DFT (r2SCAN) predicts that Y/BAs(001) has an interfacial energy of -2.09 J/m².
DFT (r2SCAN) predicts that Cr$_{3}$Si/InAs(001) has an interfacial energy of 1.96 J/m².
DFT (r2SCAN) gives CaSi/ZnS(110) an interfacial energy of -1.01 J/m².
DFT (r2SCAN) predicts that CoSi$_{2}$/BP(110) has an interfacial energy of 1.77 J/m².
DFT (r2SCAN) predicts that Os/InAs(110) has an interfacial energy of 1.76 J/m².
DFT (r2SCAN) gives La/BP(110) an interfacial energy of -2.22 J/m².
DFT (r2SCAN) gives ZrGe$_{2}$/Si(001) an interfacial energy of 0.498 J/m².
DFT (r2SCAN) predicts that TiGe$_{2}$/ZnS(001) has an interfacial energy of 0.597 J/m².
DFT (r2SCAN) gives α-FeSi$_{2}$/InAlP$_{2}$(001) an interfacial energy of 1.80 J/m².
DFT (r2SCAN) predicts that ZrSi2 on Cd2SeTe(001) has an interfacial energy of -0.128 J/m².
DFT (r2SCAN) predicts that Pd on GaP(001) has an interfacial energy of -1.49 J/m².
DFT (r2SCAN) predicts that Sn/CdSe(000$\bar{1}$) has an interfacial energy of 0.279 J/m².
DFT (r2SCAN) predicts that Ta/Si(111) has an interfacial energy of 0.194 J/m².
DFT (r2SCAN) predicts that Dy/AlGaSb$_{2}$(001) has an interfacial energy of -2.56 J/m².
DFT (r2SCAN) gives the Au/W interface an interfacial energy of 1.27 J/m² and a separation work per unit interface area of 3.15 J/m².
DFT (r2SCAN) predicts that TaSi$_{2}$/ZnSe(001) has an interfacial energy of 1.49 J/m².